First-principles data

Formula; Symmetry; System; Functional; Remark; Result
pseudomorphic Mg on bare cubic TaN(100); -; 1 monolayer; r2SCAN+rVV10; "depends on the slab's thickness, as the crystal is unstable; includes a change of the substrate itself; a soft, vacancy-free slab, unlike the real crystal"; "work function Φ 2.90 eV; shortest interfacial bond length to substrate N 2.38 Å; atoms-in-molecules (AIM) charge per atom of the first layer 1.27 e"
TaSi2; P6222; free-standing 0.58 nm diameter [10-10] nanowire, 15 atoms per repeat, as Ta5Si10; PBEsol on rescaled r2SCAN geometries; "this method missed its lab check on elements' work functions; partly reconstructed from the ideal cut"; work function 4.36 eV
I-adsorbed Rh(100) (θ = 0.9 I/nm², initially adsorbate-free surface); -; A = 1.15 nm² per surface cell; r2SCAN+rVV10; "its electronic state is in doubt; this method missed its lab check on level shifts"; "work function Φ 4.93 eV; ΔWF vs. unmodified surface -0.27 eV"
HfN; Fm-3m; free-standing 0.44 nm diameter [100] nanowire, 6 atoms per repeat, as Hf3N3; PBEsol on rescaled r2SCAN geometries; "this method missed its lab check on elements' work functions; run without spin, though it may be magnetic"; work function 2.76 eV
clean (100) surface of palladium; -; A = 1.21 nm² per surface cell; r2SCAN+rVV10; "its electronic state is in doubt; r2SCAN+rVV10's magnetism here may be an artefact"; work function Φ 5.14 eV
HfSi₂; Cmcm, No. 63; freestanding [100]-oriented nanowire, 0.47 nm in diameter,, 4 atoms per unit cell, composition HfSi₃; r²SCAN; "this method missed its lab check on elements' work functions; magnetic here, unlike the bulk, perhaps spuriously"; work function 4.43 eV
TaP; I41md; free-standing 1.14 nm thick (001) film, 8 atomic layers, unlike faces with the top one Ta-terminated, with 9 O atoms/nm² adsorbed in an ordered layer on the top face; r²SCAN; this method missed its lab check on elements' work functions; average work function of the top and bottom surfaces 5.45 eV
TiSi₂; Fddd, No. 70; unsupported (010) film with a thickness of 1.24 nm, made, a < b < c, 18 atomic layers thick, both surfaces Si-terminated and cut 0.72 Å above the next Ti layer, ordered F adlayer of 4.9 atoms/nm² on the top surface; PBEsol on rescaled r2SCAN geometries; this method missed its lab check on elements' work functions; average work function of the top and bottom surfaces 5.11 eV